First-principles data

At the r²SCAN+rVV10 level, C26H20FeN10O4S2 (space group P-1, #2) shows a site-projected magnetic moment of Fe of 3.46 Bohr magnetons. At the r²SCAN+rVV10 level, HgU2I6 (space group P-31m) shows a site-projected magnetic moment of U of 2.84 Bohr magnetons. At the r2SCAN meta-GGA level, CePaN2Se (space group I4mm) shows a site-projected magnetic moment of Ce of 0.76 Bohr magnetons and a site-projected magnetic moment of Pa of 0.09 Bohr magnetons. At the r2SCAN meta-GGA level, Ta5EuK2O15 (space group Pbam, #55) shows a site-projected magnetic moment of Eu of 6.11 Bohr magnetons.